r²SCAN shifted to the HSE06 gap predicts that SmTbN2 in R-3m (remark: 4f levels left out) has a calculated onset–gap separation (E_onset − E_gap) of 0.30 eV, an energy at which direct absorption first reaches 10 per micrometre of 1.06 eV, a direct-transition absorption coefficient α(589 nm) of 23 per μm and a photovoltaic efficiency limit of a 0.5 μm film from direct optical transitions of 18.8 %.
r²SCAN shifted to the HSE06 gap + SOC gives Pb2I3Br in No. 186 a calculated onset–gap separation (E_onset − E_gap) of 0.07 eV, an energy at which direct absorption first reaches 10 per micrometre of 2.81 eV, a direct-transition absorption coefficient α(589 nm) of 0.00 per μm and a photovoltaic efficiency limit of a 0.5 μm film from direct optical transitions of 17.3 %.
r²SCAN+rVV10 shifted to the HSE06 gap gives KHC5O4S2 in No. 14 a calculated onset–gap separation (E_onset − E_gap) of 0.00 eV, an energy at which direct absorption first reaches 10 per micrometre of 3.77 eV, a direct-transition absorption coefficient α(589 nm) of 3.0 per μm and a photovoltaic efficiency limit of a 0.5 μm film from direct optical transitions of 23.5 %.
r²SCAN+rVV10 shifted to the HSE06 gap predicts that GdBiTe3 in R3m has a calculated onset–gap separation (E_onset − E_gap) of 0.00 eV, an energy at which direct absorption first reaches 10 per micrometre of 1.70 eV, a direct-transition absorption coefficient α(589 nm) of 26 per μm and a photovoltaic efficiency limit of a 0.5 μm film from direct optical transitions of 32.6 %.
r²SCAN shifted to the HSE06 gap gives Li4SnSe4 in Pnma a calculated onset–gap separation (E_onset − E_gap) of 0.11 eV, an energy at which direct absorption first reaches 10 per micrometre of 2.89 eV, a direct-transition absorption coefficient α(589 nm) of 0.00 per μm and a photovoltaic efficiency limit of a 0.5 μm film from direct optical transitions of 8.1 %.
r²SCAN+rVV10 shifted to the HSE06 gap predicts that CsAgAu2Se2 in No. 12 has a calculated onset–gap separation (E_onset − E_gap) of 0.39 eV, an energy at which direct absorption first reaches 10 per micrometre of 3.13 eV, a direct-transition absorption coefficient α(589 nm) of 0.00 per μm and a photovoltaic efficiency limit of a 0.5 μm film from direct optical transitions of 9.6 %.
r²SCAN+rVV10 shifted to the HSE06 gap predicts that C7H8CuIN2O2 in No. 2 has a calculated onset–gap separation (E_onset − E_gap) of 0.18 eV, an energy at which direct absorption first reaches 10 per micrometre of 3.40 eV, a direct-transition absorption coefficient α(589 nm) of 0.00 per μm and a photovoltaic efficiency limit of a 0.5 μm film from direct optical transitions of 12.1 %.
r²SCAN+rVV10 shifted to the HSE06 gap gives KYbBi in No. 129 a calculated onset–gap separation (E_onset − E_gap) of 0.11 eV, an energy at which direct absorption first reaches 10 per micrometre of 1.78 eV, a direct-transition absorption coefficient α(589 nm) of 15 per μm and a photovoltaic efficiency limit of a 0.5 μm film from direct optical transitions of 30.1 %.
r²SCAN+U shifted to the HSE06 gap gives BiMnAlO5 in Pbam a calculated onset–gap separation (E_onset − E_gap) of 0.46 eV, an energy at which direct absorption first reaches 10 per micrometre of 3.64 eV, a direct-transition absorption coefficient α(589 nm) of 0.00 per μm and a photovoltaic efficiency limit of a 0.5 μm film from direct optical transitions of 9.6 %.
r²SCAN+rVV10 shifted to the HSE06 gap gives LiTl2PaS4 in P2/m a calculated onset–gap separation (E_onset − E_gap) of 0.87 eV, an energy at which direct absorption first reaches 10 per micrometre of 3.08 eV, a direct-transition absorption coefficient α(589 nm) of 0.00 per μm and a photovoltaic efficiency limit of a 0.5 μm film from direct optical transitions of 6.5 %.
r²SCAN shifted to the HSE06 gap + SOC predicts that Sc2NiPdSb2 in No. 6 has a calculated onset–gap separation (E_onset − E_gap) of 0.95 eV, an energy at which direct absorption first reaches 10 per micrometre of 1.36 eV, a direct-transition absorption coefficient α(589 nm) of 33 per μm and a photovoltaic efficiency limit of a 0.5 μm film from direct optical transitions of 0.7 %.
r²SCAN shifted to the HSE06 gap gives RaEu2PdO5 in P4/mbm a calculated onset–gap separation (E_onset − E_gap) of 0.04 eV, an energy at which direct absorption first reaches 10 per micrometre of 2.34 eV, a direct-transition absorption coefficient α(589 nm) of 0.00 per μm and a photovoltaic efficiency limit of a 0.5 μm film from direct optical transitions of 15.7 %.